Calculated properties

Within r²SCAN+rVV10, Y2ZnSe4 (Fd-3m) (at 300 K) is found to have a frequency below which heat is carried in 100 nm grains (50%) of 47 cm-1 and a frequency below which heat is carried in 100 nm grains (90%) of 135 cm-1.

Within r2SCAN, O10P2Sn5 (P-1) (remark: without LO-TO splitting) is found to have a top optical phonon of 1086 cm-1.

Within r2SCAN, AlB2BiO6 (C2) (remark: signs depend on the cell's orientation) is found to have a piezoelectric stress coefficient (e14) of -0.04 C/m², a piezoelectric stress coefficient (e16) of -0.90 C/m², a piezoelectric stress coefficient (e21) of -0.94 C/m², a piezoelectric stress coefficient (e22) of -0.57 C/m², a piezoelectric stress coefficient (e23) of -0.36 C/m² and a piezoelectric stress coefficient (e25) of 0.31 C/m².

Within r2SCAN, Cu3NbS3Se (R3m) is found to have a strongest infrared line of 428 cm-1, a strongest infrared line's intensity of 342 km/mol, a total infrared intensity of 459 km/mol and a highest polar longitudinal frequency of 437 cm-1.